DFT results

crystal; symmetry; case; functional; remark; result
BaFePtP2; F222; -; optB88-vdW; -; "density of states within about 0.4 eV of the Fermi level 0.658 states/eV per atom; largest spin moment on one atom 1.409 μB"
LiUFe4P4; Cmmm; -; r2SCAN; -; density of states within about 0.2 eV of the Fermi level 0.643 states/eV per atom
Co3Si; P6_3/mmc; uniaxially strained by +1.5% along [1-100]; MACE-MPA-0 (machine-learned potential); -; "energy relative to the unstrained cell 1.442 meV/atom; uniaxial stress, positive in tension 2.875 GPa"
Co2In3; P-3m1; -; r2SCAN; doubtful; "elastic constant C44 53.53 GPa; Poisson's ratio (Hill average) 0.260; longitudinal speed of sound in a polycrystal 4.438 km/s; transverse speed of sound in a polycrystal 2.528 km/s; elastic Debye temperature 319.8 K"
C6H6N2O2Te; P-1; at 1.5 gigapascals; r2SCAN+D4+SOC; -; volume 10.4 Å³/atom
ZnN6; C2; at 2 gigapascals; PBEsol; doubtful; hole mass (harmonic mean over directions) 1.751 m_e
NaLiMgZrSe4; P2/m; uniaxially strained by -1% along [100]; HSE06; -; "lattice constant a 6.645 Å; lattice constant b 3.904 Å; lattice constant c 7.064 Å; density 4.411 g/cm³; mean distance to the nearest neighbour 2.732 Å; shortest distance from Zr to its first shell of neighbours 2.670 Å"
InGa5P2Sb4; P3m1; at 3 gigapascals; PBEsol; -; volume 25.3 Å³/atom
Cs4RbCuSb2; R-3m; +1% uniaxial strain along [1-100]; PBEsol; -; volume 42.3 Å³/atom
Ti2WAl2; C2/m; ε_biax = -1.2% in the (001) plane; HSEsol; -; "density of states within about 0.2 eV of the Fermi level 0.449 states/eV per atom; energy relative to the unstrained cell 4.366 meV/atom; mean in-plane stress, positive in tension -3.981 GPa"
PtNi3Si2; P-6m2; at 4.5 GPa; SCAN; -; density of states within about 0.2 eV of the Fermi level 0.511 states/eV per atom
HfSiSe; P4/nmm; -; PBEsol; -; energy of formation -1.09 eV/atom
SnTe3; P4/nmm; initial symmetry P4/nmm; r2SCAN+rVV10; -; "lattice constant a 4.407 Å; lattice constant c 13.03 Å; density 6.582 g/cm³; mean distance to the nearest neighbour 3.083 Å; shortest distance from Sn to another atom 3.049 Å"
SrCaO2; R-3m; ε_biax = +2% in the (0001) plane; r2SCAN; -; mean electron mass 0.55 m_e
MgV3N; Pm-3m; -; RPA@PBEsol; doubtful: it includes the strain energy of another functional's geometry; energy of formation -0.35 eV/atom
K2Te5; C2/m; -; MS2; doubtful: it includes the strain energy of another functional's geometry; energy of formation -0.57 eV/atom
SrCa4Bi2O2; Pmm2; -; r2SCAN; -; bulk modulus 53 GPa
Pd6HfGe4; P-6m2; -; PET-OMat-S (machine-learned potential); without LO-TO splitting; top optical phonon 259 cm-1
HfZrO4; Pm; -; LDA; -; mean electron mass 1.17 m_e
BaSr2PdO5; Immm; -; r2SCAN; -; density of states within about 0.2 eV of the Fermi level 0.184 states/eV per atom
SrMg3PbN4; P-1; ordered, space group P1, 27% unlike pairs; PBEsol; doubtful: it relaxed to a cell whose proportions differ from the given one's by over 8%; mean electron mass 0.12 m_e
InGaSb2; P4/mmm; uniaxially strained by +2% along [110]; LDA; doubtful: the k-mesh, or the interpolation on it, may be too coarse; "energy relative to the unstrained cell 3.485 meV/atom; uniaxial stress, positive in tension 2.026 GPa"
AuGeSb; F-43m; -; r2SCAN; -; "density of states within about 0.2 eV of the Fermi level 0.251 states/eV per atom; mean Fermi velocity 7.705 10⁵ m/s"
MoCl6; P-31m; -; TASK; -; calculated smallest direct gap 1.635 eV